Simulation summary

Compound & Case & Theory & Remark & Free-surface segregation energy from its most stable form, off the lattice sites beside an empty Cu site, in bulk CuAl2 (negative if bound) (solute at its most stable site on either fracture surface) [eV] \\
\hline
Cl-for-Cu substitution at the (211) twin boundary in θ-CuAl$_2$ & one solute atom per 0.74 nm² & r²SCAN & not checked against measurements; may depend strongly on the coverage & -4.34 \\